PBEsol run on ScBi2AlGaN5 in Cm finished: lowest optical phonon at the zone centre (negative if imaginary) = 48.19 cm⁻¹
r2SCAN-L run on InAl5P2Sb4 in Cm, No. 8 finished: hole mass (harmonic mean over directions) = 0.223 m_e
PBEsol run on intermetallic Pt7In in Fm-3m, No. 225 finished: lowest optical phonon at the zone centre (negative if imaginary) = 80.48 cm⁻¹
optB88-vdW run on CsBH2F2 in P-4m2, No. 115, Pmm2 ordering, 67% unlike pairs (remark: doubtful) finished: mean electron mass = 1.04 electron masses
r2SCAN run on titanium scandium nitride Ti2ScN in R3m, No. 160 finished: density of states within about 0.2 eV of the Fermi level = 0.866 states/eV per atom, mean Fermi velocity = 1.981 10⁵ m/s
r2SCAN run on La2PdNiBi2 in P-6m2 finished: energy of formation = -0.86 eV per atom
SevenNet-l3i5 (machine-learned potential) run on cesium silver gold selenide CsAgAu2Se2 in C2/c, No. 15 finished: shear modulus (Hill average) = 3.00 GPa, Young's modulus (Hill average) = 7.91 GPa, highest zone-centre vibration of the computed cell = 233.2 cm⁻¹, energy relative to the C2/m order with 67% unlike pairs = 2.014 meV/atom, Poisson's ratio (Hill average) = 0.320, longitudinal speed of sound in a polycrystal = 1.351 km/s
PBEsol run on intermetallic MnFe3 in R-3m, No. 166, uniaxially strained by +2.4% along [0001] finished: lattice constant a = 7.838 Å, lattice constant c = 2.447 Å, density = 8.513 g/cm³, mean distance to the nearest neighbour = 2.405 Å, shortest distance from Fe to its first shell of neighbours = 2.405 Å, longest distance from Fe to its first shell of neighbours = 2.447 Å
vdW-DF2 run on MnNi2InN in P4/mmm finished: density of states within about 0.2 eV of the Fermi level = 0.701 states/eV per atom, spin polarisation near the Fermi level = -9.12 %, largest spin moment on one atom = 2.420 μB
rVV10 run on intermetallic NbAlMo6 in P4/mmm, No. 123, (001)-plane biaxial strain: +1.5% finished: density of states within about 0.2 eV of the Fermi level = 0.911 states/eV per atom
G0W0+BSE run on Xe in Im-3m finished: binding energy of the lowest direct exciton = 1.615 eV, energy of the lowest bright exciton = 7.838 eV, refractive index at 589 nm with excitons = 1.485 [measured: Xe (solid, Fm-3m): exciton binding energy = 1 eV (single crystal, n=1 Frenkel exciton), refractive index = 1.485 (at 589 nm, 80 K)]
r2SCAN+D3(BJ) run on ordered ZrS0.2Se1.8 in P3m1, No. 156, (0001)-plane biaxial strain: -1% finished: calculated band gap = 0.51 eV
r2SCAN+D3(BJ) run on TaMo3Se6Te2 in Cm, -1% uniaxial strain along [100] finished: longest distance from Mo to its first shell of neighbours = 2.725 Å, mean transverse strain = 0.128 %
r2SCAN+D4 run on C2Cl4N3P in Cmcm, No. 63, (010)-plane biaxial strain: -1.5% finished: energy relative to the unstrained cell = 0.585 meV/atom, mean in-plane stress, positive in tension = -0.351 GPa
r2SCAN run on Mn4GaC2As in P-6m2, No. 187, pressure: 1.5 GPa finished: volume = 11.3 Å³ per atom
PET-OMat-S (machine-learned potential) run on indium copper cobalt antimonide In3Cu2Co2Sb3 in P3m1, No. 156 finished: energy of formation = 0.01 eV per atom